Calculated properties

formula	system	functional	remark	result
a-SiO2 in the dried state (surface concentration of free OH: 1.4/nm²) with Si sites that are strained and exposed	reaction MoCl5 → MoCl4* + Cl* at a full inhibitor layer of (dimethylamino)trimethylsilane (bound by SiMe3(NMe2) → SiC3H9* + C2H6N*; 0.7 per nm²), 1.45 nm² surface unit cell, gas-phase pressure of 10 Pa	transition-state theory on HSE06-D3(BJ)//r2SCAN+rVV10	not checked against measurements; one patch of a glass that a learned potential made; the product can fall back, so it assumes a further step that takes 1 s; the slab has a lower form; with estimated vibrations	log₁₀ of the net reaction rate per surface site (s⁻¹) at 250 °C, side reactions ignored -2.5; log₁₀ of the net reaction rate per surface site (s⁻¹) at 400 °C, side reactions ignored -2.9; log₁₀ of the net reaction rate per surface site (s⁻¹) at 550 °C, side reactions ignored -4.7
amorphous Al2O3 with 7.2 OH per nm²	reaction Mo(CO)6 → Mo(CO)5* + CO at a full inhibitor layer of benzenethiol (bound by PhSH + OH* → C6H5S* + H2O; 2.7 per nm²), 1.11 nm² cell, gas at 10 Pa	transition-state theory on HSE06-D3(BJ)//r2SCAN+rVV10	not checked against measurements; an unconfirmed saddle; one patch of a glass that a learned potential made; the slab has a lower form; with estimated vibrations	log₁₀ of the net reaction rate per surface site (s⁻¹) at 150 °C, side reactions ignored -22.2; log₁₀ of the net reaction rate per surface site (s⁻¹) at 250 °C, side reactions ignored -18.0; log₁₀ of the net reaction rate per surface site (s⁻¹) at 350 °C, side reactions ignored -15.2
amorphous WO3 with 4.1 OH/nm² (model of the native oxide on W)	reaction MoO2Cl2 → MoO2Cl* + Cl*, 1.46 nm² surface unit cell, gas-phase pressure of 10 Pa	transition-state theory on optB88-vdW//r2SCAN+rVV10	r2SCAN+rVV10 missed its lab check on sticking probabilities; one patch of a glass that a learned potential made; the product can fall back, so it assumes a further step that takes 1 s; the saddle may be that of another motion; with estimated vibrations	log₁₀ of the net reaction rate per surface site (s⁻¹) at 150 °C, side reactions ignored -6.6; log₁₀ of the net reaction rate per surface site (s⁻¹) at 250 °C, side reactions ignored -8.0; log₁₀ of the net reaction rate per surface site (s⁻¹) at 350 °C, side reactions ignored -8.9; log₁₀ of the net reaction rate per surface site (s⁻¹) at 450 °C, side reactions ignored -9.6
amorphous Si3N4 with 4.3 NH2 and 4.3 NH per 100 Å² of surface	reaction C2H2N3* + H2 → triazole + H* at a full inhibitor layer of 1,2,4-triazole (bound by triazole + NH2* → C2H2N3* + NH3; 3.4 per nm²), 1.16 nm² surface unit cell, gas-phase pressure of 10 Pa	transition-state theory on rev-vdW-DF2//r2SCAN+rVV10	r2SCAN+rVV10 missed its lab check on layers' densities and losses; its edge-sharing tetrahedra may be unusually reactive; one patch of a glass that a learned potential made; the loss may only thin the layer; the slab has a lower form	log₁₀ of the net reaction rate per surface site (s⁻¹) at 150 °C, side reactions ignored -28.2; log₁₀ of the net reaction rate per surface site (s⁻¹) at 250 °C, side reactions ignored -22.0; log₁₀ of the net reaction rate per surface site (s⁻¹) at 350 °C, side reactions ignored -17.7; log₁₀ of the net reaction rate per surface site (s⁻¹) at 450 °C, side reactions ignored -14.6
bare Ru(0001) surface	reaction [C4H7O]* + Ru(tmm)(CO)3 → [C4H7O]Ru(tmm)(CO)2* + CO (Ru(tmm)(CO)3 = tricarbonyl(trimethylenemethane)ruthenium) at a full inhibitor layer of butanal (bound by butanal → C4H7O* + ½ H2; 3.8 per nm²), 1.57 nm² surface unit cell, gas-phase pressure of 10 Pa	transition-state theory on r2SCAN+rVV10	not checked against measurements; from a constrained structure, not a true saddle; with estimated vibrations	log₁₀ of the net reaction rate per surface site (s⁻¹) at 150 °C, side reactions ignored -21.7; log₁₀ of the net reaction rate per surface site (s⁻¹) at 250 °C, side reactions ignored -17.8; log₁₀ of the net reaction rate per surface site (s⁻¹) at 350 °C, side reactions ignored -15.1
bare W(110) surface	reaction HfCpCl3 → Hf(C5H5)Cl2* + Cl* (HfCpCl3 = trichloro(cyclopentadienyl)hafnium) at a full inhibitor layer of butanethiol (bound by BuSH → C4H9* + S* + ½ H2; 2.7 per nm²), 1.48 nm² surface unit cell, gas-phase pressure of 10 Pa	transition-state theory on r2SCAN+rVV10	not checked against measurements; no saddle was found; the inhibitors move aside, over an unknown barrier; the product can fall back, so it assumes a further step that takes 1 s; the products lie above the transition state; with estimated vibrations	log₁₀ of the net reaction rate per surface site (s⁻¹) at 150 °C, side reactions ignored -17.9; log₁₀ of the net reaction rate per surface site (s⁻¹) at 250 °C, side reactions ignored -17.4; log₁₀ of the net reaction rate per surface site (s⁻¹) at 350 °C, side reactions ignored -16.9
amorphous HfO2 with 6.7 OH per nm²	reaction O-H* + PH3 → O-PH2* + H2, 1.19 nm² cell, gas at 10 Pa	transition-state theory on rev-vdW-DF2//r2SCAN+rVV10	this method missed its lab check on sticking probabilities; a lower path may exist; one patch of a glass that a learned potential made; with estimated vibrations	log₁₀ of the net reaction rate per surface site (s⁻¹) at 150 °C, side reactions ignored -21.6; log₁₀ of the net reaction rate per surface site (s⁻¹) at 250 °C, side reactions ignored -17.3; log₁₀ of the net reaction rate per surface site (s⁻¹) at 350 °C, side reactions ignored -14.3; log₁₀ of the net reaction rate per surface site (s⁻¹) at 450 °C, side reactions ignored -12.2
bare Pt(111) surface	reaction MoCl5 → MoCl4* + Cl* at a full inhibitor layer of 3-hexyne (bound by hexyne → C6H9* + ½ H2; 3.0 per nm²), 1.67 nm² surface unit cell, gas-phase pressure of 10 Pa	transition-state theory on optB88-vdW//r2SCAN+rVV10	not checked against measurements; a surface atom is drawn up, over an unknown barrier; an unconfirmed saddle; each molecule is taken to wait as the bound ion; the adsorbed precursor is ionized, so this holds only at about one per cell; the product can fall back, so it assumes a further step that takes 1 s; with estimated vibrations	log₁₀ of the net reaction rate per surface site (s⁻¹) at 250 °C, side reactions ignored -17.8; log₁₀ of the net reaction rate per surface site (s⁻¹) at 400 °C, side reactions ignored -15.4; log₁₀ of the net reaction rate per surface site (s⁻¹) at 550 °C, side reactions ignored -15.1
Si(100)-(2×1), with one H on each dimer atom	reaction Si-H* + PCl3 → Si-Cl* + PHCl2, 1.18 nm² cell, gas at 10 Pa	transition-state theory on optB88-vdW//r2SCAN+rVV10	r2SCAN+rVV10 missed its lab check on sticking probabilities	log₁₀ of the net reaction rate per surface site (s⁻¹) at 150 °C, side reactions ignored -7.8; log₁₀ of the net reaction rate per surface site (s⁻¹) at 250 °C, side reactions ignored -6.2; log₁₀ of the net reaction rate per surface site (s⁻¹) at 350 °C, side reactions ignored -5.1; log₁₀ of the net reaction rate per surface site (s⁻¹) at 450 °C, side reactions ignored -4.3
bare Co(0001) surface	reaction MoOCl4 → MoOCl3* + Cl*, 0.84 nm² surface unit cell, gas-phase pressure of 10 Pa	transition-state theory on rev-vdW-DF2//r2SCAN+rVV10	this method missed its lab check on sticking probabilities; a lower path may exist; its electronic state is in doubt; the adsorbed molecule has a nearly broken bond; the product can fall back, so it assumes a further step that takes 1 s; with estimated vibrations	log₁₀ of the net reaction rate per surface site (s⁻¹) at 150 °C, side reactions ignored 4.2; log₁₀ of the net reaction rate per surface site (s⁻¹) at 250 °C, side reactions ignored 3.9; log₁₀ of the net reaction rate per surface site (s⁻¹) at 350 °C, side reactions ignored 3.3; log₁₀ of the net reaction rate per surface site (s⁻¹) at 450 °C, side reactions ignored 2.8
amorphous Ta2O5 surface bearing 4.7 OH groups per nm²	reaction O-H* + Ru(EtCp)2 → O-Ru(EtCp)* + EtCpH (Ru(EtCp)2 = bis(ethylcyclopentadienyl)ruthenium) at a full inhibitor layer of (dimethylamino)trimethylsilane (bound by SiMe3(NMe2) + H* → SiC3H9* + C2H7N; 3.9 per nm²), 1.27 nm² surface unit cell, gas-phase pressure of 10 Pa	transition-state theory on rev-vdW-DF2//r2SCAN+rVV10	not checked against measurements; crowded by its periodic images; from a constrained structure, not a true saddle; one patch of a glass that a learned potential made; the final products' energy is unknown; the slab has a lower form; with estimated vibrations	log₁₀ of the net reaction rate per surface site (s⁻¹) at 150 °C, side reactions ignored -76.1; log₁₀ of the net reaction rate per surface site (s⁻¹) at 250 °C, side reactions ignored -62.0; log₁₀ of the net reaction rate per surface site (s⁻¹) at 350 °C, side reactions ignored -52.4
clean TiN(100) surface	reaction MoCl5 → MoCl4* + Cl* at a full inhibitor layer of butanal (bound by butanal → C4H7O* + ½ H2; 5.6 per nm²), less one molecule per cell,, 1.78 nm² surface unit cell, gas-phase pressure of 10 Pa	transition-state theory on rev-vdW-DF2//r2SCAN+rVV10	not checked against measurements; a product has no bond to the surface, and might desorb; from a constrained structure, not a true saddle; its electronic state is in doubt; the adsorbed precursor is ionized, so this holds only at about one per cell; the product can fall back, so it assumes a further step that takes 1 s; with estimated vibrations	log₁₀ of the net reaction rate per surface site (s⁻¹) at 250 °C, side reactions ignored 0.4; log₁₀ of the net reaction rate per surface site (s⁻¹) at 400 °C, side reactions ignored -3.0; log₁₀ of the net reaction rate per surface site (s⁻¹) at 550 °C, side reactions ignored -5.1
bare Cu(111) surface	reaction Ru(EtCp)2 → Ru(EtCp)* + EtCp* (Ru(EtCp)2 = bis(ethylcyclopentadienyl)ruthenium) at a full inhibitor layer of hexanethiol (bound by HexSH → C6H13S* + ½ H2; 6.1 per nm²), 1.48 nm² surface unit cell, gas-phase pressure of 10 Pa	transition-state theory on optB88-vdW//r2SCAN+rVV10	not checked against measurements; from a constrained structure, not a true saddle; the final products' energy is unknown; the inhibitors move aside, over an unknown barrier; with estimated vibrations	log₁₀ of the net reaction rate per surface site (s⁻¹) at 150 °C, side reactions ignored -135.3; log₁₀ of the net reaction rate per surface site (s⁻¹) at 250 °C, side reactions ignored -109.6; log₁₀ of the net reaction rate per surface site (s⁻¹) at 350 °C, side reactions ignored -92.1
bare C54-TiSi2(001)	reaction MoCl5 → MoCl4* + Cl* at a full inhibitor layer of aniline (bound by aniline → C6H6N* + H*; 4.5 per nm²), less one molecule per cell,, 1.57 nm² cell, gas at 10 Pa	transition-state theory on optB88-vdW//r2SCAN+rVV10	not checked against measurements; from a constrained structure, not a true saddle; its electronic state is in doubt; the inhibitors move aside, over an unknown barrier; the product can fall back, so it assumes a further step that takes 1 s; the slab has a lower form; with estimated vibrations	log₁₀ of the net reaction rate per surface site (s⁻¹) at 250 °C, side reactions ignored 2.0; log₁₀ of the net reaction rate per surface site (s⁻¹) at 400 °C, side reactions ignored 1.9; log₁₀ of the net reaction rate per surface site (s⁻¹) at 550 °C, side reactions ignored -0.2
hydroxylated monoclinic ZrO2(-111) facet bearing 4.5 bridging OH groups per square nanometer	reaction O-H* + HfCl4 → O-HfCl3* + HCl at a full inhibitor layer of butanethiol (bound by BuSH + OH* → C4H9S* + H2O; 3.0 per nm²), 1.33 nm² surface unit cell, gas-phase pressure of 10 Pa	transition-state theory on HSE06-D3(BJ)//r2SCAN+rVV10	not checked against measurements; from a constrained structure, not a true saddle; the products lie above the transition state; with estimated vibrations	log₁₀ of the net reaction rate per surface site (s⁻¹) at 150 °C, side reactions ignored -1.2; log₁₀ of the net reaction rate per surface site (s⁻¹) at 250 °C, side reactions ignored 1.9; log₁₀ of the net reaction rate per surface site (s⁻¹) at 350 °C, side reactions ignored 3.6
Cu2O(100) with 5.6 bridging OH per nm² (a model of copper's native oxide)	reaction [C4H9O3P]H* + MoCl5 → [C4H9O3P]MoCl4* + HCl at a full inhibitor layer of butylphosphonic acid (bound by BuPO3H2 + OH* → PC4H10O3* + H2O; 5.6 per nm²), less one molecule per cell,, 1.43 nm² cell, gas at 10 Pa	transition-state theory on rev-vdW-DF2//r2SCAN+rVV10	not checked against measurements; from a constrained structure, not a true saddle; its electronic state is in doubt; the adsorbed precursor is ionized, so this holds only at about one per cell; the reference layer relaxed to a lower form; the true top may be higher; with estimated vibrations	log₁₀ of the net reaction rate per surface site (s⁻¹) at 250 °C, side reactions ignored -13.5; log₁₀ of the net reaction rate per surface site (s⁻¹) at 400 °C, side reactions ignored -10.7; log₁₀ of the net reaction rate per surface site (s⁻¹) at 550 °C, side reactions ignored -8.9
amorphous TiO2 surface bearing 4.1 OH groups per nm²	reaction O-[C3H9Si]* + Ti(NMe2)4 → O-Ti(NMe2)3* + [C3H9Si]NMe2 (Ti(NMe2)4 = tetrakis(dimethylamido)titanium) at a full inhibitor layer of (dimethylamino)trimethylsilane (bound by SiMe3(NMe2) + H* → SiC3H9* + C2H7N; 3.4 per nm²), less one molecule per cell,, 1.46 nm² surface unit cell, gas-phase pressure of 10 Pa	transition-state theory on r2SCAN+rVV10	not checked against measurements; one patch of a glass that a learned potential made; with estimated vibrations	log₁₀ of the net reaction rate per surface site (s⁻¹) at 150 °C, side reactions ignored -20.1; log₁₀ of the net reaction rate per surface site (s⁻¹) at 250 °C, side reactions ignored -17.1; log₁₀ of the net reaction rate per surface site (s⁻¹) at 350 °C, side reactions ignored -15.0
bare Mo(110) surface	reaction MoCl5 → MoCl4* + Cl* at a full inhibitor layer of methanethiol (bound by MeSH → CH3S* + ½ H2; 7.8 per nm²), 1.54 nm² surface unit cell, gas-phase pressure of 10 Pa	transition-state theory on optB88-vdW//r2SCAN+rVV10	not checked against measurements; a product has no bond to the surface, and might desorb; an unconfirmed saddle; each molecule is taken to wait as the bound ion; the adsorbed precursor is ionized, so this holds only at about one per cell; the product can fall back, so it assumes a further step that takes 1 s; with estimated vibrations	log₁₀ of the net reaction rate per surface site (s⁻¹) at 250 °C, side reactions ignored -13.7; log₁₀ of the net reaction rate per surface site (s⁻¹) at 400 °C, side reactions ignored -10.9; log₁₀ of the net reaction rate per surface site (s⁻¹) at 550 °C, side reactions ignored -9.3